Computed values

| Formula | Space group | System | Theory | E_strained − E_unstrained [meV/atom] | Average in-plane normal stress (+ tensile, − compressive) [GPa] |
|---|---|---|---|---|---|
| CdZn₄SeTe₄ | R3m, no. 160 | (101̄0)-plane biaxial strain: +1.2% | r2SCAN | 2.277 | 1.050 |
| B₂PAs | P4̄m2, no. 115 | (100)-plane biaxial strain: -0.75% | r2SCAN | 1.838 | -3.145 |